Cr4MnCdS8 (space group F-43m, cubic) by r²SCAN → electron effective mass m_n* (density of states) 0.92 m0, effective density of states in the conduction band at 300 K 2.2e+19 per cm³, splitting between the lowest CB and the next like-spin CB 0.09 eV, exchange splitting between the conduction band minima of the two spin channels 0.01 eV, hole effective mass 0.74 m0, hole DOS mass m_dh 1.3 m0
PdFr2I2Cl4 (space group I4/mmm, tetragonal) by r²SCAN+rVV10 → electron effective mass m_n* (density of states) 0.76 m0, effective density of states in the conduction band at 300 K 1.6e+19 per cm³, splitting between the lowest and second-lowest conduction bands 0.73 eV, hole effective mass 1.5 m0, hole DOS mass m_dh 4.9 m0, effective valence band density of states (300 K) 2.7e+20 per cm³
Bi2Ca2KCs (space group P4mm, tetragonal) by r²SCAN+rVV10 → electron effective mass m_n* (density of states) 0.20 m0, effective density of states in the conduction band at 300 K 2.3e+18 per cm³, splitting between the lowest and second-lowest conduction bands 0.84 eV, hole effective mass 3.2 m0, hole DOS mass m_dh 11 m0, effective valence band density of states (300 K) 9.4e+20 per cm³
Ag7NbS6 (space group P1) by r²SCAN → electron effective mass m_n* (density of states) 0.26 m0, effective density of states in the conduction band at 300 K 3.4e+18 per cm³, splitting between the lowest and second-lowest conduction bands 0.37 eV, hole effective mass 0.86 m0, hole DOS mass m_dh 1.5 m0, effective valence band density of states (300 K) 4.6e+19 per cm³
Zr2NaK3Te6 (space group C2/m, monoclinic) by r²SCAN+rVV10 → electron effective mass m_n* (density of states) 4.1 m0, effective density of states in the conduction band at 300 K 2e+20 per cm³, splitting between the lowest and second-lowest conduction bands 0.01 eV, hole effective mass 0.53 m0, hole DOS mass m_dh 0.79 m0, effective valence band density of states (300 K) 1.8e+19 per cm³
Ba5GeSb2 (space group Pnma, orthorhombic) by r²SCAN+rVV10 → electron effective mass m_n* (density of states) 1.4 m0, effective density of states in the conduction band at 300 K 4e+19 per cm³, splitting between the lowest and second-lowest conduction bands 0.00 eV, hole effective mass 1.2 m0, hole DOS mass m_dh 1.9 m0, effective valence band density of states (300 K) 6.7e+19 per cm³
BaSr4S5 (space group Immm) by r²SCAN+rVV10 → electron effective mass m_n* (density of states) 1.1 m0, effective density of states in the conduction band at 300 K 2.8e+19 per cm³, splitting between the lowest and second-lowest conduction bands 0.08 eV, hole effective mass 0.91 m0, hole DOS mass m_dh 1.8 m0, effective valence band density of states (300 K) 6e+19 per cm³
Ag3(NO3)2(SCN) (space group P-1) by r²SCAN → electron effective mass m_n* (density of states) 1.5 m0, effective density of states in the conduction band at 300 K 4.7e+19 per cm³, splitting between the lowest and second-lowest conduction bands 0.18 eV, hole effective mass 2.1 m0, hole DOS mass m_dh 2.4 m0, effective valence band density of states (300 K) 9.3e+19 per cm³
BaMnCO3F2 (space group P63/m, hexagonal) by r²SCAN+U → electron effective mass m_n* (density of states) 5.0 m0, effective density of states in the conduction band at 300 K 2.8e+20 per cm³, splitting between the lowest CB and the next like-spin CB 0.01 eV, hole effective mass 44 m0, hole DOS mass m_dh 21 m0, effective valence band density of states (300 K) 2.4e+21 per cm³
PdFr4Si2O7 (space group P-1, triclinic) by r²SCAN → electron effective mass m_n* (density of states) 4.8 m0, effective density of states in the conduction band at 300 K 2.7e+20 per cm³, splitting between the lowest and second-lowest conduction bands 0.62 eV, hole effective mass 10 m0, hole DOS mass m_dh 15 m0, effective valence band density of states (300 K) 1.5e+21 per cm³
PdLa5Se8 (space group I-4, tetragonal) by r²SCAN+rVV10 → electron effective mass m_n* (density of states) 10 m0, effective density of states in the conduction band at 300 K 8.3e+20 per cm³, splitting between the lowest CB and the next like-spin CB 0.46 eV, hole effective mass 2.6 m0, hole DOS mass m_dh 6.5 m0, effective valence band density of states (300 K) 4.1e+20 per cm³
MgAl2Si6O16 (space group P1) by r²SCAN → electron effective mass m_n* (density of states) 0.55 m0, effective density of states in the conduction band at 300 K 1e+19 per cm³, splitting between the lowest and second-lowest conduction bands 2.05 eV, hole effective mass 22 m0, hole DOS mass m_dh 16 m0, effective valence band density of states (300 K) 1.6e+21 per cm³